According to HSE06-D3(BJ)//r²SCAN+rVV10, B2H6 adsorbed on amorphous SiO2 surface with an OH density of 4.1 nm⁻² (slab cell with a surface area of 1.45 nm²) (remark: not checked against measurements; one patch of a glass that a learned potential made; the slab has a lower form) has an E_ads of the molecule (negative = bound) of -0.44 eV.